{"compound": "interstitial C near the interface of SiO2 on 4H-SiC(1-100)", "system": "1.1 Å into the amorphous SiO2 from interface 1, bonded to 1 C + 1 O at charge +2, bonded to 1 O + 2 Si at charge -2", "method": "HISS", "remark": "one site in one model; shallow levels aren't counted; includes a wider rearrangement of the stack; the defect moves or rebonds away from this site", "equilibrium defect charge at EF − EV = 0, referenced to the 4H-SiC valence band [e]": 2, "defect charge state with the Fermi level at the conduction band edge of 4H-SiC [e]": -1}